According to r²SCAN+rVV10, C2H8NCl [P21/m] has a cell volume per atom of 8.6 Å^3/atom.